DFT results

At the RPBE//r2SCAN+rVV10 level, the reaction 1/2 N2(g) → N(surface) on initially bare RuAl(110), after adsorbing 16.0 N per nm² (1.00 nm² cell) (remark: r2SCAN+rVV10 missed its lab check; a rebuilt layer, which a real surface needn't reach; r2SCAN+rVV10's magnetism here may be an artefact) shows a coverage-averaged reaction energy, 0 → this coverage of 0.12 eV and an average reaction energy from 12.0 per nm² to this coverage of 0.24 eV.
According to rev-vdW-DF2//r2SCAN+rVV10, the reaction HBr(g) → Br(surface) + 1/2 H2(g) on initially bare Si0.5Ge0.5(100), with buckled dimers (p(2×2)), after adsorbing 13.1 Br per nm² (1.23 nm² cell) (remark: r2SCAN+rVV10 missed its lab check on metals; a rebuilt layer, which a real surface needn't reach; one random arrangement of the alloy) has a coverage-averaged reaction energy, 0 → this coverage of -1.01 eV.
According to rev-vdW-DF2//r2SCAN+rVV10, the reaction HF(g) → F(surface) + 1/2 H2(g) on initially clean Cu(110) after adsorption of 22.3 F atoms per nm² (0.72 nm² cell) (remark: r2SCAN+rVV10 missed its lab check; a rebuilt layer, which a real surface needn't reach) has a coverage-averaged reaction energy, 0 → this coverage of 0.15 eV.
According to r2SCAN+rVV10, the reaction HCl(g) → HCl(surface, split or whole) on rearranged OH-terminated amorphous SiO2 after adsorption of 1.4 HCl/nm² (1.45 nm² cell) (remark: not checked against measurements; a rebuilt layer, which a real surface needn't reach; one patch of a glass that a learned potential made) has a coverage-averaged reaction energy, 0 → this coverage of -0.69 eV and an average reaction energy from 0.7 per nm² to this coverage of -0.88 eV.